According to r2SCAN meta-GGA, SrInGa (Imm2) has a mean Bader charge (Sr) of 1.31 e, a mean Bader charge (In) of -0.66 e and a mean Bader charge (Ga) of -0.66 e.